compound & case & functional & result \\
\hline
Sr-doped rocksalt ZnO with 4.17% of the cation sites substituted & fully relaxed, single Zn46Sr2O48 SQS & r2SCAN+rVV10 & mean Bader net atomic charge on zinc 1.33 e; mean Bader net atomic charge on strontium 1.52 e; mean Bader net atomic charge on oxygen -1.33 e \\
wurtzite ZnO with Ga on 4.17% of the cation sites and compensating vacancies on 2.08% of the cation sites & stress-free, one quasi-random Zn45Ga2O48 cell & r2SCAN+rVV10 & mean Bader net atomic charge on zinc 1.29 e; mean Bader net atomic charge on gallium 1.91 e; mean Bader net atomic charge on oxygen -1.29 e \\
layered hexagonal (held flat) Zn0.67Mg0.33O with Sn on 2.08% of the cation sites and compensating vacancies on 2.08% of the cation sites & stress-free, one quasi-random Zn30Mg16SnO48 cell & r2SCAN+rVV10 & mean Bader net atomic charge on zinc 1.30 e; mean Bader net atomic charge on magnesium 1.74 e; mean Bader net atomic charge on tin 2.46 e; mean Bader net atomic charge on oxygen -1.45 e \\
tetragonal (P42/nmc) ZrO2 with Zn on 3.12% of the cation sites and compensating vacancies on 1.56% of the O sites & clamped to the polar phase's (001) plane at -2% biaxial strain, in its own lowest orientation, one quasi-random Zr31ZnO63 cell & r2SCAN+rVV10 & mean Bader net atomic charge on zinc 1.36 e; mean Bader net atomic charge on zirconium 2.69 e; mean Bader net atomic charge on oxygen -1.35 e \\
sphalerite-structure ZnO:Ca (25 at.% of cations) & fully relaxed, single Zn36Ca12O48 SQS & r2SCAN+rVV10 & mean Bader net atomic charge on zinc 1.26 e; mean Bader net atomic charge on calcium 1.53 e; mean Bader net atomic charge on oxygen -1.33 e \\
wurtzite Zn0.67Mg0.33O with titanium substituted on 2.08% of cation sites and a compensating cation-vacancy concentration of 2.08% of cation sites & fully relaxed, single Zn30Mg16TiO48 SQS & r2SCAN+rVV10 & mean Bader net atomic charge on zinc 1.28 e; mean Bader net atomic charge on magnesium 1.74 e; mean Bader net atomic charge on titanium 2.23 e; mean Bader net atomic charge on oxygen -1.42 e \\
wurtzite ZnO with Hf on 2.08% of the cation sites and compensating vacancies on 2.08% of the cation sites & stress-free, one quasi-random Zn46HfO48 cell & r2SCAN+rVV10 & mean Bader net atomic charge on zinc 1.29 e; mean Bader net atomic charge on hafnium 2.61 e; mean Bader net atomic charge on oxygen -1.29 e \\
sphalerite-structure ZnO:Cd (4.17 at.% of cations) & fully relaxed, single Zn46Cd2O48 SQS & r2SCAN+rVV10 & mean Bader net atomic charge on zinc 1.28 e; mean Bader net atomic charge on cadmium 1.20 e; mean Bader net atomic charge on oxygen -1.28 e \\
h-BN-like bulk Zn0.67Mg0.33O (layers kept flat) with 4.17% of the cations replaced by Na and 2.08% of the O atoms removed for charge compensation & fully relaxed, single Zn30Mg16Na2O47 SQS & r2SCAN+rVV10 & mean Bader net atomic charge on zinc 1.29 e; mean Bader net atomic charge on magnesium 1.74 e; mean Bader net atomic charge on sodium 0.85 e; mean Bader net atomic charge on oxygen -1.45 e \\
Na-Al codoped zincblende ZnO with 16.7% and 16.7% of the cations replaced, respectively & fully relaxed, single Zn32Na8Al8O48 SQS & r2SCAN+rVV10 & mean Bader net atomic charge on zinc 1.27 e; mean Bader net atomic charge on aluminum 2.56 e; mean Bader net atomic charge on sodium 0.85 e; mean Bader net atomic charge on oxygen -1.42 e \\
Cd-substituted ZnO in the layered hexagonal phase, kept flat, with Cd at 8.33% cation-site occupancy & fully relaxed, single Zn44Cd4O48 SQS & r2SCAN+rVV10 & mean Bader net atomic charge on zinc 1.31 e; mean Bader net atomic charge on cadmium 1.23 e; mean Bader net atomic charge on oxygen -1.30 e \\
hexagonal layered ZnO with the atomic layers fixed flat & film constrained in plane to the (0001) net of the wurtzite phase, equibiaxial strain -3% & r2SCAN+rVV10 & mean Bader net atomic charge on zinc 1.30 e; mean Bader net atomic charge on oxygen -1.30 e \\
wurtzite ZnO with substitutional Na on 4.17% of cations, charge-compensated by O vacancies on 2.08% of the O sublattice & fully relaxed, single Zn46Na2O47 SQS & r2SCAN+rVV10 & mean Bader net atomic charge on zinc 1.28 e; mean Bader net atomic charge on sodium 0.86 e; mean Bader net atomic charge on oxygen -1.29 e \\
monoclinic (P21/c) Hf0.5Zr0.5O2 with Zn on 3.12% of the cation sites and compensating vacancies on 1.56% of the O sites & clamped to the polar phase's (001) plane at -2% biaxial strain, in its own lowest orientation, one quasi-random Zr16Hf15ZnO63 cell & r2SCAN+rVV10 & mean Bader net atomic charge on zinc 1.37 e; mean Bader net atomic charge on hafnium 2.71 e; mean Bader net atomic charge on zirconium 2.67 e; mean Bader net atomic charge on oxygen -1.35 e \\
wurtzite Zn0.67Mg0.33O with zirconium substituted on 4.17% of cation sites and a compensating cation-vacancy concentration of 4.17% of cation sites & fully relaxed, single Zn28Mg16Zr2O48 SQS & r2SCAN+rVV10 & mean Bader net atomic charge on zinc 1.28 e; mean Bader net atomic charge on magnesium 1.74 e; mean Bader net atomic charge on zirconium 2.57 e; mean Bader net atomic charge on oxygen -1.43 e \\
Be-substituted wurtzite ZnO (25% cation-site substitution) & fully relaxed, single Zn36Be12O48 SQS & r2SCAN+rVV10 & mean Bader net atomic charge on zinc 1.29 e; mean Bader net atomic charge on beryllium 1.76 e; mean Bader net atomic charge on oxygen -1.40 e \\
h-BN-like Zn0.67Mg0.33O with 12.5% Ga and 6.25% compensating vacancies on the cation sublattice, constrained to be planar & fully relaxed, single Zn23Mg16Ga6O48 SQS & r2SCAN+rVV10 & mean Bader net atomic charge on zinc 1.31 e; mean Bader net atomic charge on magnesium 1.74 e; mean Bader net atomic charge on gallium 1.94 e; mean Bader net atomic charge on oxygen -1.45 e \\
zinc blende ZnO with Cd on 50% of the cation sites & stress-free, one quasi-random Zn24Cd24O48 cell & r2SCAN+rVV10 & mean Bader net atomic charge on zinc 1.28 e; mean Bader net atomic charge on cadmium 1.20 e; mean Bader net atomic charge on oxygen -1.24 e \\
wurtzite ZnO with Mg on 33.3% of the cation sites & (0001) film at -1% biaxial strain, one quasi-random Zn32Mg16O48 cell & r2SCAN+rVV10 & mean Bader net atomic charge on zinc 1.28 e; mean Bader net atomic charge on magnesium 1.73 e; mean Bader net atomic charge on oxygen -1.43 e \\
Mg-substituted wurtzite ZnO (4.17% cation-site substitution) & fully relaxed, single Zn46Mg2O48 SQS & r2SCAN+rVV10 & mean Bader net atomic charge on zinc 1.29 e; mean Bader net atomic charge on magnesium 1.74 e; mean Bader net atomic charge on oxygen -1.31 e \\
tetragonal (P42/nmc) ZrO2 with Zn on 6.25% of the cation sites and compensating vacancies on 3.12% of the O sites & stress-free, one quasi-random Zr30Zn2O62 cell & r2SCAN+rVV10 & mean Bader net atomic charge on zinc 1.38 e; mean Bader net atomic charge on zirconium 2.69 e; mean Bader net atomic charge on oxygen -1.35 e \\
wurtzite ZnO with Se on 8.33% of the anion sites & stress-free, Zn48O44Se4 cell & r2SCAN+rVV10 & mean Bader net atomic charge on zinc 1.25 e; mean Bader net atomic charge on oxygen -1.28 e; mean Bader net atomic charge on selenium -0.90 e \\
wurtzite ZnO with Sc on 4.17% of the cation sites and compensating vacancies on 2.08% of the cation sites & stress-free, one quasi-random Zn45Sc2O48 cell & r2SCAN+rVV10 & mean Bader net atomic charge on zinc 1.29 e; mean Bader net atomic charge on scandium 2.04 e; mean Bader net atomic charge on oxygen -1.29 e \\
wurtzite ZnO with Mg on 16.7% of the cation sites & (0001) film at -3% biaxial strain, one quasi-random Zn40Mg8O48 cell & r2SCAN+rVV10 & mean Bader net atomic charge on zinc 1.28 e; mean Bader net atomic charge on magnesium 1.73 e; mean Bader net atomic charge on oxygen -1.36 e \\